First-principles data

compound  space group  method  result
Zr2GaC  P63/mmc  DFT (PBEsol)  C33 235.4 GPa; C44 89.01 GPa; Hill-averaged Poisson ratio 0.220; polycrystalline longitudinal sound velocity 6.323 km s⁻¹; transverse acoustic velocity vT in polycrystalline form 3.789 km s⁻¹; θD^el 489.5 K
BaIr2Sn2  P4/nmm  DFT (PBEsol)  C33 153.9 GPa; C44 38.08 GPa; Hill-averaged Poisson ratio 0.358; polycrystalline longitudinal sound velocity 3.732 km s⁻¹; transverse acoustic velocity vT in polycrystalline form 1.754 km s⁻¹; θD^el 207.5 K
Ti3MoNi2  P4/mmm  DFT (PBEsol)  C33 261.8 GPa; C44 42.37 GPa; Hill-averaged Poisson ratio 0.369; polycrystalline longitudinal sound velocity 5.783 km s⁻¹; transverse acoustic velocity vT in polycrystalline form 2.631 km s⁻¹; θD^el 367.6 K
trigonal Sb₄Te₃SeBr₄  P3m1, trigonal  r²SCAN+D3(BJ)  C33 26.47 GPa; C44 9.89 GPa; mixing enthalpy with respect to P3m1 SbTeBr and P3m1 SbSeBr 3.050 meV atom⁻¹; Hill-averaged Poisson ratio 0.258
hexagonal In₄Ir₂Y₃  P6̄, hexagonal  DFT (PBEsol)  C33 109.5 GPa; C44 62.51 GPa; Hill-averaged Poisson ratio 0.319
MgPdAu6  I4/mmm  DFT (PBEsol)  C33 182.2 GPa; C44 36.16 GPa; Hill-averaged Poisson ratio 0.410; polycrystalline longitudinal sound velocity 3.472 km s⁻¹; transverse acoustic velocity vT in polycrystalline form 1.355 km s⁻¹; θD^el 179.4 K
tetragonal Al₃PtCo₂  P4/mmm, tetragonal  DFT (PBEsol)  C33 256.6 GPa; C44 118.3 GPa; Hill-averaged Poisson ratio 0.279; polycrystalline longitudinal sound velocity 6.138 km s⁻¹; transverse acoustic velocity vT in polycrystalline form 3.400 km s⁻¹; θD^el 488.8 K
tetragonal Mn₄MoV₅  P4/mmm, tetragonal  DFT (PBEsol)  C33 463.9 GPa; C44 68.06 GPa; Hill-averaged Poisson ratio 0.331; polycrystalline longitudinal sound velocity 7.009 km s⁻¹; transverse acoustic velocity vT in polycrystalline form 3.525 km s⁻¹; θD^el 514.4 K
Sc5GaTe4  I4/m  DFT (PBEsol)  C33 175.2 GPa; C44 25.97 GPa; Hill-averaged Poisson ratio 0.263; polycrystalline longitudinal sound velocity 4.626 km s⁻¹; transverse acoustic velocity vT in polycrystalline form 2.622 km s⁻¹; θD^el 302.0 K
rhombohedral Y₄LaSe₅  R3̄m, rhombohedral  DFT (PBEsol)  C33 106.0 GPa; C44 69.34 GPa; Hill-averaged Poisson ratio 0.316; polycrystalline longitudinal sound velocity 4.618 km s⁻¹; transverse acoustic velocity vT in polycrystalline form 2.398 km s⁻¹; θD^el 277.6 K
rhombohedral InNi₈Ca₃  R3m, rhombohedral  DFT (PBEsol)  C33 202.2 GPa; C44 50.40 GPa; Hill-averaged Poisson ratio 0.303
V5Cr  P63/mmc  DFT (PBEsol)  C33 300.7 GPa; C44 70.94 GPa; Hill-averaged Poisson ratio 0.332; polycrystalline longitudinal sound velocity 6.861 km s⁻¹; transverse acoustic velocity vT in polycrystalline form 3.438 km s⁻¹; θD^el 487.7 K